Crystal  Symmetry  System  Functional  Result  experiment
Ag2CdH2Pt3  P4/mmm  -  PBEsol  calculated density 14.77 g/cm^3; energy relative to competing phases 89 meV per atom; D(EF) 0.22 per eV per atom  -
F12MgNOSc3  R3m  -  r²SCAN+rVV10  calculated density 2.29 g/cm^3; energy relative to competing phases 56 meV per atom; E_coh 5.35 eV atom⁻¹  -
HgO5Si2  P2_1/c  -  r²SCAN  calculated density 4.61 g/cm^3; energy relative to competing phases 41 meV per atom; E_coh 5.33 eV atom⁻¹  -
K2Se3  Cmc2_1  -  r²SCAN+rVV10  calculated density 3.50 g/cm^3; energy relative to competing phases -40 meV per atom; E_coh 2.95 eV atom⁻¹  density = 3.31 g/cm³ (directly measured, not X-ray density)
C3N5Nb4Zr4  P4mm  -  r²SCAN  calculated density 7.50 g/cm^3; energy relative to competing phases 42 meV per atom; E_coh 7.29 eV atom⁻¹; D(EF) 0.35 per eV per atom  -
AgO3Te  P2_1/m  -  r²SCAN  calculated density 6.83 g/cm^3; energy relative to competing phases -7 meV per atom; E_coh 3.53 eV atom⁻¹  -
Te3Zr  Cmcm  -  r²SCAN+D4  calculated density 6.87 g/cm^3; energy relative to competing phases 191 meV per atom; D(EF) 0.32 per eV per atom  Te3Zr (P21/m): density = 6970 kg/m³
B4HfW  Pbam  NSP calculation  r²SCAN  calculated density 11.48 g/cm^3; E_coh 7.04 eV atom⁻¹; D(EF) 0.314 per eV per atom  -
Al3N7OP2Si  Pm  -  r²SCAN  calculated density 3.14 g/cm^3; energy relative to competing phases 51 meV per atom; E_coh 5.50 eV atom⁻¹  -
wurtzite FLi  P6_3mc  -  r²SCAN  calculated density 2.19 g/cm^3; E_coh 4.37 eV atom⁻¹  FLi (Fm-3m): density = 2.635 g/cm³ (298 K), cohesive energy = 849 kJ/mol (enthalpy of atomization)
Cu7Ge8MgO24  P2/m  -  PBEsol  calculated density 4.81 g/cm^3; energy relative to competing phases 79 meV per atom  -
Bi2Mg4O9  P-3c1  -  r²SCAN  calculated density 6.35 g/cm^3; energy relative to competing phases -8 meV per atom; E_coh 4.50 eV atom⁻¹  -
CuSi2Y  Cmcm  -  r²SCAN+rVV10  calculated density 5.19 g/cm^3; energy relative to competing phases 34 meV per atom; E_coh 5.17 eV atom⁻¹; D(EF) 0.20 per eV per atom  -
Ir2MgSe4  Fd-3m  -  r²SCAN  calculated density 7.96 g/cm^3; energy relative to competing phases 51 meV per atom; E_coh 4.36 eV atom⁻¹  -
alpha-MnSe  Fm-3m  -  r²SCAN+U  calculated density 5.43 g/cm^3; energy relative to competing phases 35 meV per atom  density = 5.59 g/cm³ (cubic, 288 K)
skutterudite IrP3  Im-3  -  r²SCAN  calculated density 7.28 g/cm^3; energy relative to competing phases -125 meV per atom; E_coh 5.07 eV atom⁻¹  density = 7.36 g/cm³ (skutterudite)
Co3Ge  Fm-3m  -  r²SCAN  calculated density 9.18 g/cm^3; energy relative to competing phases 37 meV per atom; E_coh 4.53 eV atom⁻¹; D(EF) 0.74 per eV per atom  -
ordered CdIn1.5Al0.5GeP4  P-4  -  HSE06  calculated density 4.39 g/cm^3  -
Lu3NaO9Si2  P2_1/c  -  r²SCAN  calculated density 6.52 g/cm^3; energy relative to competing phases 47 meV per atom; E_coh 6.64 eV atom⁻¹  -
BeI2  Fdd2  -  r²SCAN  calculated density 3.85 g/cm^3; energy relative to competing phases 7 meV per atom; E_coh 2.76 eV atom⁻¹  BeI2 (phase not stated): density = 4.325 g/cm³, cohesive energy = 179.9 kcal/mol
B2 OsTi  Pm-3m  -  r²SCAN  calculated density 13.52 g/cm^3; energy relative to competing phases -275 meV per atom; E_coh 7.21 eV atom⁻¹; D(EF) 0.16 per eV per atom  -
Cd2I3MgP  Pm  -  r²SCAN+rVV10  calculated density 4.46 g/cm^3; energy relative to competing phases 60 meV per atom; E_coh 2.44 eV atom⁻¹  -
KInSb4  Pnma  -  r²SCAN  calculated density 4.94 g/cm^3; energy relative to competing phases -19 meV per atom; E_coh 2.55 eV atom⁻¹  -
K4Mg2TiNiAs4  I222  -  r²SCAN  calculated density 3.40 g/cm^3; energy relative to competing phases 76 meV per atom; E_coh 3.01 eV atom⁻¹  -
LiCa3Ni8O16  Pm  -  r²SCAN  calculated density 5.35 g/cm^3; energy relative to competing phases 23 meV per atom; E_coh 4.84 eV atom⁻¹; D(EF) 0.12 per eV per atom  -
BiCaPt  F-43m  -  r²SCAN  calculated density 9.58 g/cm^3; energy relative to competing phases 30 meV per atom; E_coh 4.19 eV atom⁻¹; D(EF) 0.64 per eV per atom  -
CuGa4Mg3  P4/mmm  -  r²SCAN  calculated density 5.07 g/cm^3; E_coh 2.64 eV atom⁻¹; D(EF) 0.308 per eV per atom  -
Rh3Sb3Sc4  I-43d  -  r²SCAN  calculated density 7.13 g/cm^3; E_coh 4.98 eV atom⁻¹  -
Ni2RhIr2  Cm  -  r²SCAN+rVV10  calculated density 15.99 g/cm^3; energy relative to competing phases 29 meV per atom; E_coh 6.16 eV atom⁻¹; D(EF) 1.07 per eV per atom  -
C15 Co2Lu  -  -  r²SCAN  calculated density 11.01 g/cm^3; energy relative to competing phases -18 meV per atom; E_coh 4.75 eV atom⁻¹; D(EF) 1.13 per eV per atom  -
As2Mg2Zn  Fdd2  -  r²SCAN+rVV10  calculated density 4.20 g/cm^3; energy relative to competing phases 63 meV per atom; E_coh 2.83 eV atom⁻¹  -
ordered SrSnV2W0.5Mo0.5O11  P1  -  r²SCAN  calculated density 4.44 g/cm^3; energy relative to competing phases 24 meV per atom; E_coh 5.75 eV atom⁻¹  -